DFT results

| Formula | System | Method | Remark | log10 of the forward rate constant (s⁻¹) at 25 °C, starting from the adsorbed reactant | log10 of the forward rate constant (s⁻¹) at 250 °C, starting from the adsorbed reactant | log10 of the forward rate constant (s⁻¹) at 600 °C, starting from the adsorbed reactant |
|---|---|---|---|---|---|---|
| bare α-quartz SiO₂(0001) reconstructed into surface Si–O–Si bridges | etch step (*O)3SiF + HF(g) + NH3(g) → (*O)2SiF2 + *OH + NH3(g) (HF breaking the Si-O back bond, with NH3 as the proton's relay; once the site has reacted with 1 HF), periodic slab with a lateral area of 1.44 nm² | transition-state theory on rev-vdW-DF2//r²SCAN+rVV10 | r2SCAN+rVV10 missed its lab check on barriers; the products lie above the transition state | 8.2 | 9.4 | 10.0 |